Calculated properties

Q: What does r2SCAN give for Co2Si (Fm-3m, #225)?
A: The net moment is 0.30 μB per atom.